First-principles data

Task: estimate the r²SCAN+U result for TlSrUCl6 in P-31c, trigonal.
Answer: magnetization 0.11 T

Q: What does r²SCAN+rVV10 give for RbSrNpBr6 in P-31c, trigonal?
A: The formation energy is -2.07 eV per atom.

Q: What does r²SCAN+rVV10 shifted to the HSE06 gap give for Cs2Se3 in Cmc21, orthorhombic?
A: The refractive index in the long-wavelength limit is 2.22, the ion-clamped dielectric constant is 4.91, the RI at 589 nm is 2.52, the birefringence Δn at long wavelengths is 0.498, the refractive-index anisotropy at 589 nm is 0.937 and the threshold energy for direct absorption of 1 per micrometer is 1.77 eV.

Q: What does r²SCAN+rVV10 give for C3H6ClNO in P21/c?
A: The elastic constant C44 is 5.4 GPa, the elastic constant C55 is 4.2 GPa, the elastic constant C66 is 9.6 GPa, the elastic constant C15 is 1.9 GPa, the elastic constant C25 is 1.6 GPa and the elastic constant C35 is 0.7 GPa.